{"compound": "TlS", "space_group": "P63/mmc", "method": "r2SCAN+rVV10", "shear elastic modulus [GPa]": 14, "Young's modulus of elasticity [GPa]": 36}
{"compound": "CuLa2Si3", "space_group": "P-6m2", "method": "r2SCAN", "shear elastic modulus [GPa]": 43, "Young's modulus of elasticity [GPa]": 112}
{"compound": "Ba3LaO6Ru", "space_group": "R-3c", "method": "r2SCAN", "shear elastic modulus [GPa]": 44, "Young's modulus of elasticity [GPa]": 117}
{"compound": "AlFeGeMg3O8", "space_group": "R3m", "method": "r2SCAN+U", "shear elastic modulus [GPa]": 98, "Young's modulus of elasticity [GPa]": 250}
{"compound": "Rb2S2Te", "space_group": "Cmc2_1", "method": "r2SCAN+rVV10", "shear elastic modulus [GPa]": 12, "Young's modulus of elasticity [GPa]": 30}
{"compound": "AgAuGeSe3", "space_group": "Cc", "method": "r2SCAN", "shear elastic modulus [GPa]": 13, "Young's modulus of elasticity [GPa]": 32}
{"compound": "Cs2STe2", "space_group": "Pnma", "method": "r2SCAN+rVV10", "shear elastic modulus [GPa]": 8.9, "Young's modulus of elasticity [GPa]": 22.3}
{"compound": "Ga2P4SnZn", "space_group": "I-4", "method": "r2SCAN", "shear elastic modulus [GPa]": 50, "Young's modulus of elasticity [GPa]": 125}
{"compound": "O4SnTi", "space_group": "Pbca", "method": "r2SCAN", "shear elastic modulus [GPa]": 90, "Young's modulus of elasticity [GPa]": 235}
{"compound": "BaK2O12Os4", "space_group": "R-3", "method": "r2SCAN+rVV10", "shear elastic modulus [GPa]": 34, "Young's modulus of elasticity [GPa]": 90}
{"compound": "Ga3Mn11SnTa", "space_group": "Pm-3m", "method": "r2SCAN", "shear elastic modulus [GPa]": 45, "Young's modulus of elasticity [GPa]": 118}
{"compound": "LiGaAl2SnAs4", "space_group": "R3m", "method": "r2SCAN", "shear elastic modulus [GPa]": 28, "Young's modulus of elasticity [GPa]": 70}